{"formula": "gas-phase abstraction Cu(Me-amd) + O → Cu(CH3NC(CH2)NCH3) + OH", "case": "Me-amd: N,N'-dimethylacetamidinate", "xc": "transition-state theory with Eckart tunneling on ωB97M-V//ωB97X-D3(BJ)", "remark": "not checked against measurements; in ωB97M-V at 300 °C it's limited by collisions, so only an upper bound; overstated, as the saddle lies below the reactants; the pair may be trapped as a complex", "log10(k∞/k_coll) at 100 °C": 0.0, "log10(k∞/k_coll) at 200 °C": 0.0, "log10(k∞/k_coll) at 300 °C": 0.0, "log10(k∞/k_coll) at 400 °C": 0.0}
{"formula": "gas-phase silylation reaction MoBr4 + Si2Cl6 → Mo(SiCl3)Br3 + SiBrCl3", "xc": "transition-state theory with Eckart tunneling on ωB97M-V//ωB97X-D3(BJ)", "remark": "not checked against measurements", "log10(k∞/k_coll) at 100 °C": -31.1, "log10(k∞/k_coll) at 200 °C": -25.8, "log10(k∞/k_coll) at 300 °C": -22.3, "log10(k∞/k_coll) at 400 °C": -19.8}
{"formula": "the gas-phase protolysis Mo(OH)2Cl2 + H2O → Mo(OH)3Cl + HCl", "xc": "transition-state theory with Eckart tunneling on ωB97M-V//ωB97X-D3(BJ)", "remark": "this method missed its lab check on rates; overstated, as the saddle lies below the reactants", "log10(k∞/k_coll) at 100 °C": -4.5, "log10(k∞/k_coll) at 200 °C": -4.2, "log10(k∞/k_coll) at 300 °C": -4.2, "log10(k∞/k_coll) at 400 °C": -4.2}
{"formula": "gas-phase protolysis Rh(EtCp)(chd) + HBr → Rh(chd)Br + EtCpH", "case": "EtCpH: 1-ethylcyclopentadiene, chd: 1,3-cyclohexadiene", "xc": "transition-state theory with Eckart tunneling on ωB97M-V//ωB97X-D3(BJ)", "remark": "this method missed its lab check on rates", "log10(k∞/k_coll) at 100 °C": -13.6, "log10(k∞/k_coll) at 200 °C": -11.7, "log10(k∞/k_coll) at 300 °C": -10.4, "log10(k∞/k_coll) at 400 °C": -9.5}
{"formula": "gas-phase reaction Hf(MeCp)2(CH3)2 + Si(OH)2(OSiH3)2 → Hf(OSi(OH)(OSiH3)2)(MeCp)2(CH3) + CH4", "case": "second reactant: a molecular model of a geminal silanol; surface modeled: silica", "xc": "transition-state theory with Eckart tunneling on ωB97M-V//ωB97X-D3(BJ)", "remark": "not checked against measurements; overstated, as the saddle lies below the reactants", "log10(k∞/k_coll) at 100 °C": -8.8, "log10(k∞/k_coll) at 200 °C": -8.9, "log10(k∞/k_coll) at 300 °C": -8.9, "log10(k∞/k_coll) at 400 °C": -8.9}
{"formula": "the gas-phase abstraction Ru(cymene)(chd) + CH3 → Ru(cyclo[C(CH(CH2)(CH3))CHCHC(CH3)CHCH])(chd) + CH4", "case": "chd: 1,3-cyclohexadiene, cymene: p-cymene", "xc": "transition-state theory with Eckart tunneling on ωB97M-V//ωB97X-D3(BJ)", "remark": "not checked against measurements", "log10(k∞/k_coll) at 100 °C": -10.7, "log10(k∞/k_coll) at 200 °C": -9.5, "log10(k∞/k_coll) at 300 °C": -8.7, "log10(k∞/k_coll) at 400 °C": -8.0}
{"formula": "gas-phase ligand-exchange reaction SiF4 + SiCl(CH3)3 → SiClF3 + SiF(CH3)3", "xc": "transition-state theory with Eckart tunneling on ωB97M-V//ωB97X-D3(BJ)", "remark": "not checked against measurements", "log10(k∞/k_coll) at 100 °C": -25.9, "log10(k∞/k_coll) at 200 °C": -21.5, "log10(k∞/k_coll) at 300 °C": -18.7, "log10(k∞/k_coll) at 400 °C": -16.6}
{"formula": "the gas-phase addition MoOCl4 + HCOOH → Mo(HCOO)(OH)Cl4", "xc": "transition-state theory with Eckart tunneling on ωB97M-V//ωB97X-D3(BJ)", "remark": "not checked against measurements; may be far slower at low pressure", "log10(k∞/k_coll) at 100 °C": -20.4, "log10(k∞/k_coll) at 200 °C": -17.2, "log10(k∞/k_coll) at 300 °C": -15.1, "log10(k∞/k_coll) at 400 °C": -13.6}
{"formula": "protonolysis reaction AlH(CH3)2 + (CH3)2NNH2 → Al(CH3N(CH3)NH)(CH3)2 + H2 in the gas phase", "xc": "transition-state theory with Eckart tunneling on ωB97M-V//ωB97X-D3(BJ)", "remark": "this method missed its lab check on rates", "log10(k∞/k_coll) at 100 °C": -6.4, "log10(k∞/k_coll) at 200 °C": -6.3, "log10(k∞/k_coll) at 300 °C": -6.3, "log10(k∞/k_coll) at 400 °C": -6.2}
{"formula": "MoO2I2 + H2O2 → MoO2(OOH)I + HI (gas-phase protonolysis)", "xc": "transition-state theory with Eckart tunneling on ωB97M-V//ωB97X-D3(BJ)", "remark": "this method missed its lab check on rates", "log10(k∞/k_coll) at 100 °C": -11.6, "log10(k∞/k_coll) at 200 °C": -10.4, "log10(k∞/k_coll) at 300 °C": -9.6, "log10(k∞/k_coll) at 400 °C": -8.9}
{"formula": "gas-phase oxidative addition of HF to RhCl(CO) to form RhHClF(CO)", "xc": "transition-state theory with Eckart tunneling on ωB97M-V//ωB97X-D3(BJ)", "remark": "this method missed its lab check on rates; needs a change of spin, so may be far slower; another path, which needs no crossing of spins, may set the rate; may be far slower at low pressure", "log10 of the singlet-channel reaction efficiency k/k_coll at 100 °C in the high-pressure limit": -11.8, "log10 of the singlet-channel reaction efficiency k/k_coll at 200 °C in the high-pressure limit": -10.0, "log10 of the singlet-channel reaction efficiency k/k_coll at 300 °C in the high-pressure limit": -8.8, "log10 of the singlet-channel reaction efficiency k/k_coll at 400 °C in the high-pressure limit": -7.9}
{"formula": "gas-phase addition MoO2Cl2 + SiH3N(CH3)2 → MoO(N(CH3)2)(SiH3O)Cl2", "xc": "transition-state theory with Eckart tunneling on ωB97M-V//ωB97X-D3(BJ)", "remark": "not checked against measurements; may be far slower at low pressure", "log10(k∞/k_coll) at 100 °C": -9.5, "log10(k∞/k_coll) at 200 °C": -9.0, "log10(k∞/k_coll) at 300 °C": -8.7, "log10(k∞/k_coll) at 400 °C": -8.4}
{"formula": "SiH2Cl2 + PH3 → PH2SiHCl2 + H2 (gas-phase protonolysis)", "xc": "transition-state theory with Eckart tunneling on ωB97M-V//ωB97X-D3(BJ)", "remark": "this method missed its lab check on rates", "log10(k∞/k_coll) at 100 °C": -36.2, "log10(k∞/k_coll) at 200 °C": -29.7, "log10(k∞/k_coll) at 300 °C": -25.3, "log10(k∞/k_coll) at 400 °C": -22.1}